DFT results

PBE0@PBE run on AsGaLuP [Pmm2], ε_biax = -1.6% in the (010) plane finished: calculated electronic band gap = 1.54 eV
DFT (LDA) run on TiRh3 [Pm-3m] finished: calculated electronic band gap = 0.00 eV; vs experiment: band gap 0 eV (a metal, no gap)